Simulation summary

Compound  Symmetry  System  Method  Largest principal value of the r2SCAN BTE lattice thermal conductivity tensor at 300 K [W/m-K]  Lowest directional κL at 300 K (r2SCAN, phonon BTE) [W/m-K]  Lattice thermal conductivity anisotropy ratio κ_max/κ_min at 300 K (BTE, r2SCAN)  Average lattice thermal conductivity κL at 300 K without isotope scattering (Boltzmann transport equation, r2SCAN) [W/m-K]  Mean relative spectral width of the phonon modes at 300 K from Boltzmann transport theory at the r²SCAN level [%]  Relative coherence contribution to the lattice thermal conductivity at 300 K (BTE, r2SCAN) [%]
Sc2GaO3(BO3)  C2/m, No. 12  temperature: 300  r2SCAN meta-GGA  12.58  4.74  2.65  8.23  1.8  6